orthorhombic uranium diarsenide (No. 62) | DFT-r2SCAN | magnetic moment per atom: 0.7 Bohr magnetons per atom
trigonal Ba₂Ni₃ (No. 164) | DFT-r2SCAN | magnetic moment per atom: 0.1 Bohr magnetons per atom
monoclinic HfTi₃Ni₄ (No. 6) | DFT-r2SCAN | magnetic moment per atom: 0.0 Bohr magnetons per atom
orthorhombic technetium tetrafluoride (No. 43) | DFT-r2SCAN | magnetic moment per atom: 0.0 Bohr magnetons per atom
triclinic Mn₄AsBr₅ (No. 1) | r2SCAN+U | magnetic moment per atom: 0.0 Bohr magnetons per atom
hexagonal Ba₂SrAg₃Sb₃ (No. 182) | r2SCAN+rVV10 | magnetic moment per atom: 0.0 Bohr magnetons per atom
Na2CdCl4 (Pbam) | r2SCAN+rVV10 | magnetic moment per atom: 0.0 Bohr magnetons per atom
orthorhombic europium(II) sulfate (No. 63) | DFT-PBE | magnetic moment per atom: 1.2 Bohr magnetons per atom
BeV2O6 (P-1) | DFT-r2SCAN | magnetic moment per atom: 0.0 Bohr magnetons per atom
hexagonal SrAs (No. 189) | r2SCAN+rVV10 | magnetic moment per atom: 0.0 Bohr magnetons per atom
rhombohedral Na₂TeI₆ (No. 148) | rev-vdW-DF2 | magnetic moment per atom: 0.0 Bohr magnetons per atom
tetragonal Eu₂Rh₃IrAs₄ (No. 115) | DFT-r2SCAN | magnetic moment per atom: 0.0 Bohr magnetons per atom
tetragonal Sr₂FeTaO₆ (No. 87) | DFT-PBE | magnetic moment per atom: 0.0 Bohr magnetons per atom
rhombohedral KPbCl₅ (No. 155) | r2SCAN+rVV10 | magnetic moment per atom: 0.0 Bohr magnetons per atom
LiLaP2 (P21/m) | DFT-r2SCAN | magnetic moment per atom: 0.0 Bohr magnetons per atom
orthorhombic Mn₄SnBi₃ (No. 25) | DFT-r2SCAN | magnetic moment per atom: 1.9 Bohr magnetons per atom
hexagonal Lu₅Ir₃ (No. 193) | DFT-PBE | magnetic moment per atom: 0.0 Bohr magnetons per atom
orthorhombic TiPt (No. 63) | DFT-PBE | magnetic moment per atom: 0.0 Bohr magnetons per atom
hexagonal ThCo₂Ni₃ (No. 191) | DFT-r2SCAN | magnetic moment per atom: 0.0 Bohr magnetons per atom
CsLi2Mn3Sn3 (Cmmm) | DFT-r2SCAN | magnetic moment per atom: 0.5 Bohr magnetons per atom
rhombohedral PbPdF₆ (No. 148) | DFT-HSE06 | magnetic moment per atom: 0.0 Bohr magnetons per atom
orthorhombic RbZnAlF₆ (No. 74) | DFT-r2SCAN | magnetic moment per atom: 0.0 Bohr magnetons per atom
GdMgPtPb (F-43m) | r2SCAN+rVV10 | magnetic moment per atom: 0.0 Bohr magnetons per atom
cubic Fe₃IrN (No. 221) | DFT-r2SCAN | magnetic moment per atom: 1.9 Bohr magnetons per atom
trigonal KBaCrF₆ (No. 156) | r2SCAN+U (remark: the magnetic order is undecided) | magnetic moment per atom: 0.3 Bohr magnetons per atom
monoclinic Ho₃NSe₃ (No. 15) | DFT-r2SCAN (remark: 4f moments left out) | magnetic moment per atom: 0.0 Bohr magnetons per atom
A15 Zr₃Au | DFT-PBEsol | magnetic moment per atom: 0.0 Bohr magnetons per atom
tetragonal PbAu₂S₂ (No. 92) | r2SCAN+rVV10 | magnetic moment per atom: 0.0 Bohr magnetons per atom
tetragonal bismuth oxytelluride (No. 139) | DFT-r2SCAN | magnetic moment per atom: 0.0 Bohr magnetons per atom
Lu4Nb2O11 (P-1) | DFT-PBE | magnetic moment per atom: 0.0 Bohr magnetons per atom
Hf2Ni2Bi (Cmmm) | DFT-r2SCAN | magnetic moment per atom: 0.0 Bohr magnetons per atom
orthorhombic Mn₂Cu₂AsP (No. 21) | DFT-r2SCAN | magnetic moment per atom: 0.0 Bohr magnetons per atom